First-principles data

r2SCAN+rVV10 run on hydroxylated α-cristobalite SiO₂(101) (single silanols, 4.9 OH/nm²), band of the symmetric Ru-C stretch of C bonded to O and Ru (one mode per cell) at the reacting site before the step O-Ru(C5H5)(CO)2* + H2O → O-Ru(OH)(CO)2* + CpH (earlier: RuCpEt(CO)2 binds at O-H and loses Et as C2H6), 1.6 nm² cell (remark: less sure, as it couples to atoms that were held) finished: share of the named motion in the band = 79 %